Q: What does r²SCAN on r²SCAN+rVV10 geometries give for a free-standing (001) film of 6 cation layers cut from monoclinic (P21/c) Hf0.5Zr0.5O2 (Hf and Zr in alternate planes, 2×1 cell, bare, doped with 2 La for Hf and 1 O vacancy per 53 Å² cell, dopants in the second cation layer at the face with the lower vacuum level before doping) (remark: not checked against measurements; the doped film is only metastable)?
A: The solution energy E_sol of La from hexagonal La2O3, with release of monoclinic HfO2 is 0.499 eV per La and the vacuum-level step of the doped film minus that of the undoped film (each as the originally higher-level face minus the other) is 0.82 eV.